| compound | space group | method | result |
|---|---|---|---|
| Sn₂TeBr₂ | P3̄m1 | r2SCAN meta-GGA | electronic dielectric constant 9.52 |
| MgSiO₂(OH)₂ | P2₁/c | r²SCAN+rVV10 | total magnetic moment per atom 0.00 μB/atom |
| K5Ti3O6F5 | P21 | r²SCAN+rVV10, at 0 K, by one route | spontaneous polarization 17.6 μC cm⁻² |
| Sr₂NbO₃N | Immm | DD-r²SCANH with spin-orbit coupling | DD-r2SCANH minimum direct gap minus fundamental gap 0.00 eV |
| K2NiC2 | P-3m1 | r²SCAN+rVV10 with independent particles and HSE06's gap | ion-clamped dielectric constant within the independent-particle approximation (IPA) 9.85; spread of the absorption onset energy E_onset between polarisations 0.18 eV; theoretical maximum solar cell efficiency for a film 500 nm thick 32.7 %; optical absorption coefficient α at 589 nm 30.63 per μm |
| ZrSCl₆ | P1̄ | an optimally tuned hybrid (PBE-based, with a spin-orbit correction) | calculated difference between the minimum direct gap and the fundamental gap with the optimally tuned hybrid functional 0.14 eV |
| Li₄Al₄Si₃ | Immm | DFT (PBEsol) | calculated band gap 0.00 eV |
| BHS₂ | Cc | r2SCAN meta-GGA | density 2.26 g/cm3; energy above the convex hull of competing phases 78 meV/atom; cohesive energy (E_coh) 3.94 eV/atom |